| crystal | space group | method | volume [Å³ per atom] |
|---|---|---|---|
| Na2CdSiO4 | C2221 | r2SCAN meta-GGA | 14 |
| rhombohedral Ta3Hf2C5 | R-3m | optB88-vdW | 12 |